DFT results

With PBEsol (partly with r2SCAN force constants) + T-matrix and Boltzmann transport, we obtain for Li on C's site in 3C-SiC [F-43m] (charge +1, 2 unpaired electrons, Li relaxed off the site, like an interstitial beside a vacancy, no free-carrier scattering) (remark: the same calculation in r2SCAN missed its lab check on dopants that give free carriers; the defect's scattering is probably a little low; leaves out scattering by the defect's spin or reorientation; may not be converged in the phonon mesh; from a small supercell, whose images affect the defect strongly; rough, as an atom is too loosely held to be harmonic; sensitive to a small gap between the defect's levels) a threshold defect concentration (lowering the lattice thermal conductivity at 300 K by 10%) of 6.1e+17 cm⁻³ and a threshold defect concentration (lowering the lattice thermal conductivity at 300 K by 50%) of 1.2e+19 cm⁻³.
Calculations on W on B's site in zinc-blende BP [F-43m] (neutral, 1 unpaired electron) with r2SCAN + T-matrix and Boltzmann transport (remark: this method missed its lab check; leaves out scattering by the defect's spin or reorientation; rough, as its electronic state depends on the k-points; the force constants are rough; sensitive to a small gap between the defect's levels) yield a threshold defect concentration (lowering the lattice thermal conductivity at 300 K by 10%) of 8.9e+17 cm⁻³ and a threshold defect concentration (lowering the lattice thermal conductivity at 300 K by 50%) of 1.7e+19 cm⁻³.
With PBEsol (partly with r2SCAN force constants) + T-matrix and Boltzmann transport, we obtain for substitutional P on the Al site in AlSb (charge state +1, 1 unpaired electron, free-carrier scattering neglected) (remark: the same calculation in r2SCAN missed its lab check on dopants that give free carriers; the defect's scattering is probably a little low; leaves out scattering by the defect's spin or reorientation; from a small supercell, whose images affect the defect strongly) a threshold defect concentration (lowering the lattice thermal conductivity at 300 K by 10%) of 8.7e+18 cm⁻³ and a threshold defect concentration (lowering the lattice thermal conductivity at 300 K by 50%) of 1.3e+20 cm⁻³.
With HSE06 (partly with r2SCAN force constants) + T-matrix and Boltzmann transport, we obtain for Ti at an interstitial site in GaAs (+1 charge state with 3 unpaired e⁻, excluding scattering by free carriers) (remark: the same calculation in r2SCAN missed its lab check on dopants that give free carriers; the defect's scattering is probably a little low; leaves out scattering by the defect's spin or reorientation) a threshold defect concentration (lowering the lattice thermal conductivity at 300 K by 10%) of 1.7e+19 cm⁻³ and a threshold defect concentration (lowering the lattice thermal conductivity at 300 K by 50%) of 2.7e+20 cm⁻³.